First-principles data

## copper aluminum germanide (CuAlGe) (F-43m)
LDA results
bulk elastic modulus: 98 GPa

## AlTaO4 (C2/m)
r²SCAN+D3(BJ) results
remark: doubtful: it includes the strain energy of another functional's geometry
formation energy from the elements: -3.21 eV atom⁻¹

## intermetallic Sr2RhGa (R3m)
r²SCAN+SOC results
cell volume per atom: 33.0 A^3/atom

## intermetallic YTaAl4 (F-43m)
HSE06 results
density of states N(E) averaged over approximately EF ± 0.2 eV: 0.175 states/eV per atom